Simulation summary

When V3PtN in Pm-3m is calculated with BEEF-vdW, the lowest ω_opt(Γ) (< 0 if imaginary) is 145.0 cm-1.
We ran r2SCAN on LaY2NC2 in P-3m1 (+1% biaxial strain in the (0001) plane) and found that its lowest ω_opt(Γ) (< 0 if imaginary) is 101.3 cm-1.